Computed values

Q: What does r²SCAN give for a neutral Sr-site vacancy (6-fold site) in Sr<sub>4</sub>NiO<sub>6</sub> (No. 167) (44-atom cell)?
A: The total spin moment m<sub>s</sub> of the cell is 2 Bohr magnetons and the largest atomic spin magnetic moment is 0.253 Bohr magnetons.

Task: estimate the rev-vdW-DF2 result for Au on the Te site (6-fold site) in Te<sub>4</sub>O<sub>9</sub> (No. 148) (1 in 8).
Answer: total spin moment m<sub>s</sub> of the cell 0.999 Bohr magnetons and largest atomic spin magnetic moment 0.079 Bohr magnetons

Q: What does LDA give for Na on the In site in wolframite InNbO<sub>4</sub> (1 in 4)?
A: The total spin moment m<sub>s</sub> of the cell is 2 Bohr magnetons and the largest atomic spin magnetic moment is 0.317 Bohr magnetons.

Task: estimate the PBEsol result for tin substituting for bismuth (Sn(Bi)) in rhombohedral RbK₂BiI₆ (No. 146) (substituted fraction x = 1/4).
Answer: total spin moment m<sub>s</sub> of the cell 0.999 Bohr magnetons and largest atomic spin magnetic moment 0.212 Bohr magnetons

Task: estimate the DD-PBE0 result for vanadium on the Ge site in α-GeTe (1 in 16).
Answer: total spin moment m<sub>s</sub> of the cell 3 Bohr magnetons and largest atomic spin magnetic moment 2.500 Bohr magnetons

Task: estimate the r²SCAN result for Ni on the Mn site in Rb<sub>2</sub>MnF<sub>4</sub> (No. 12) (1 in 4).
Answer: total spin moment m<sub>s</sub> of the cell 3 Bohr magnetons and largest atomic spin magnetic moment 4.574 Bohr magnetons

Q: What does TM give for Li on the Si site (site 1 of 2) in SiO<sub>2</sub> (No. 12) (1 in 12)?
A: The total spin moment m<sub>s</sub> of the cell is 1 Bohr magnetons and the largest atomic spin magnetic moment is 0.342 Bohr magnetons.

Q: What does rev-vdW-DF2 give for Ru on the Ca site in CaWO<sub>4</sub> (No. 88) (25% Ru)?
A: The total spin moment m<sub>s</sub> of the cell is 4.001 Bohr magnetons and the largest atomic spin magnetic moment is 3.258 Bohr magnetons.

Task: estimate the r²SCAN result for Ni on the Bi site in trirutile-type MgBi<sub>2</sub>O<sub>6</sub> (1 in 8).
Answer: total spin moment m<sub>s</sub> of the cell 1 Bohr magnetons and largest atomic spin magnetic moment 0.171 Bohr magnetons

Task: estimate the PBEsol result for Te on the Br site (4-fold site) in CsBr<sub>3</sub> (No. 62) (1 in 24).
Answer: total spin moment m<sub>s</sub> of the cell 1 Bohr magnetons and largest atomic spin magnetic moment 0.332 Bohr magnetons

Task: estimate the r2SCAN+rVV10 result for W substituting for Cd in Cu2CdSiS4 (Pmn21) (1 in 4).
Answer: total spin moment m<sub>s</sub> of the cell 2 Bohr magnetons and largest atomic spin magnetic moment 1.002 Bohr magnetons

Task: estimate the HSE06 result for Ti on the Mn site (site 1 of 2) in Mn<sub>3</sub>FeS<sub>6</sub> (No. 148) (1 in 9).
Answer: total spin moment m<sub>s</sub> of the cell 42 Bohr magnetons and largest atomic spin magnetic moment 4.246 Bohr magnetons

Task: estimate the r²SCAN result for Pb substituting for Li (site 2 of 2) in Li2CaHfF8 (I-4) (1 in 4) (remark: doubtful: the cell isn't fully relaxed).
Answer: total spin moment m<sub>s</sub> of the cell 1 Bohr magnetons and largest atomic spin magnetic moment 0.193 Bohr magnetons

Q: What does HISS give for Pd on the Li site in LiBa<sub>2</sub>AgP<sub>2</sub> (No. 187) (1 in 4) (remark: doubtful)?
A: The total spin moment m<sub>s</sub> of the cell is 0.000 Bohr magnetons and the largest atomic spin magnetic moment is 0.093 Bohr magnetons.

Q: What does DD-RSH-CAM give for Te on the As site in Rb<sub>2</sub>NaAs (No. 194) (1 in 8)?
A: The total spin moment m<sub>s</sub> of the cell is 1 Bohr magnetons and the largest atomic spin magnetic moment is 0.010 Bohr magnetons.

Task: estimate the r²SCAN result for a neutral Sc-site vacancy in rhombohedral ScF<sub>3</sub> (No. 167) (32-atom cell).
Answer: total spin moment m<sub>s</sub> of the cell 3 Bohr magnetons and largest atomic spin magnetic moment 0.883 Bohr magnetons